| formula | symmetry | system | theory | theoretical smallest direct gap [eV] | measured |
|---|---|---|---|---|---|
| anatase titania | I41/amd | - | PBEsol | 2.441 | smallest direct gap 3.5 eV (anatase) |
| Cd3SeTe2 | I-4m2 | - | PBEsol | 0.477 | - |
| Pb2TiSnO6 | P4/mmm | 9 GPa | HSEsol | 2.993 | - |
| 3R-MoSSe | R3m | - | HSE06@PBE | 2.220 | - |